| Crystal | Space group | Functional | Remark | Result |
|---|---|---|---|---|
| Sc4AuNi2Zn | R-3m | SevenNet-0 (machine-learned potential) | - | enthalpy of formation -0.6 eV per atom |
| Y3TiO (yttrium titanium oxide) | No. 221 | SevenNet-l3i5 (machine-learned potential) | - | enthalpy of formation -1.1 eV per atom |
| Hf3Nb2Pt intermetallic | No. 65 | SevenNet-l3i5 (machine-learned potential) | without LO-TO splitting | highest phonon wavenumber at q = 0 (without LO–TO splitting) 145 cm^-1 |
| ZnTa4In5 intermetallic | No. 123 | PBEsol | without LO-TO splitting | highest phonon wavenumber at q = 0 (without LO–TO splitting) 181 cm^-1 |